Simulation summary

compound; method; boron-oxygen distance in the activated complex (bond being broken) [Å]; imaginary frequency of the transition state (magnitude, rigid slab) [cm^-1]; total net Bader charge of the adsorbed species in the TS geometry [e]; ZPE difference between transition state and initial state [eV]
OBO(ads) → BO(ads) + O(ads) on the Ru(10-15) surface; rev-vdW-DF2; 2.06; 272; -1.06; -0.04
BO(a) → B(a) + O(a) dissociation step on the Mo(110) facet; rev-vdW-DF2; 1.95; 424; -1.41; -0.05